First-principles data

## glassy InGaZnO4, O atom (bonded to 1 In, 1 Ga and 2 Zn; 3.38 Å from the defect) at interstitial H (charge -1; as H on metal; nearest metals Zn at 1.6 Å, In at 1.9 Å, Zn at 2.6 Å, Ga at 3.0 Å and In at 3.3 Å)
DFT-r2SCAN results
remark: such values missed their lab check; a learned potential made the glass; usually not the lowest form at this charge
C_Q(¹⁷O): 3.28 MHz
quadrupole asymmetry parameter η: 0.79